Calculated properties

1. p(2×2) asymmetric-dimer reconstruction of clean Si(100), surface Si atom (bonded to 3 Si, and to F of the adsorbate; 0.3 Å below the adsorbate-free surface's top heavy atom; one of 2 alike) beside reacted F2 (split into 2 × F (on Si)), surface coverage 0.85 nm⁻²: r²SCAN+rVV10 (remark: other products may be lower) minimum bond distance r_min(Si–Si) 2.36 Å, maximum Si–Si bond length 2.42 Å, distance from surface Si to the bonded F atom of the adsorbate 1.61 Å